DFT results

| Formula | Space group | Functional | Average volume per atom [A^3/atom] |
|---|---|---|---|
| BaCu2Si | P6_3/mmc, #194 | r2SCAN+SOC | 21.2 |
| CdGeAs2 | Cm, #8 | PET-OMAD-S (machine-learned potential) | 25.7 |